Calculated properties

We ran vdW-DF3-opt1 on MoS3SeV in Cm (remark: doubtful: it includes the strain energy of another functional's geometry) and found that its formation energy per atom is -0.97 eV/atom.
When HfMg3N6Ti2 in C2/m is calculated with DFT-HSE06, the unit-cell parameter a is 5.305 Å, the cell length b is 9.194 Å, the unit-cell edge length c is 5.322 Å, the crystallographic density Dx is 5.847 g cm⁻³, the mean NN distance is 2.117 Å and the conventional unit cell angle β is 109.3 deg.
We ran DFT-PBEsol on Sb-site Se (next to 4 In and 2 Sb) in ordered In0.4Ga0.6Sb in F222 (1 in 15) and found that its ΔE_sub is -0.57 eV.
We ran DFT-HSE06 on the (100) surface of Be4B in P4/nmm (8.3 Å film) and found that its calculated band gap is 0.00 eV.
When a neutral Na monovacancy in Al2KNaSi2 in P4mm (48-atom cell) is calculated with DFT-r2SCAN, the calculated gap between the highest occupied and lowest unoccupied levels is 0.000 eV.
When La3ScTe6Y2 in C2/m is calculated with DFT-r2SCAN, the unit-cell parameter a is 19.47 Å, the cell length b is 4.411 Å and the unit-cell edge length c is 8.958 Å.
We ran DFT-PBEsol on Cu3MnN in Pm-3m and found that its average DOS within approximately ±0.4 eV of the Fermi level is 0.648 states/eV per atom, its spin polarisation of the electronic states near the Fermi level is -50.19 %, its maximum site-projected spin moment is 3.687 Bohr magnetons and its energy relative to the composition-weighted average of Cu4N and Mn4N in their Pm-3m forms is 323.7 meV atom⁻¹.
When L12-ordered CoPt3 is calculated with DFT-HSE06, the calculated band gap is 0.00 eV.